optPBE-vdW predicts that CmCo2 (space group Fd-3m) (on the lattice of CmPt2) has a calculated band gap of 0.00 eV.

HISS gives NiPt₅Fe₂ (space group I4/mmm) (-2.4% biaxial strain in the (001) plane) a density of states within about 0.2 eV of the Fermi level of 0.298 states/eV per atom, a spin polarisation near the Fermi level of 6.05 %, a largest spin moment on one atom of 3.602 μB, an energy relative to the unstrained cell of 14.81 meV/atom and a mean in-plane stress, positive in tension of -6.887 GPa.

PBEsol gives LuBrI2 (space group P21/m) an elastic Debye temperature of 105.1 K.

r2SCAN predicts that In₈P₇As (space group P3m1) has a mean electron effective mass of 0.07 m_e.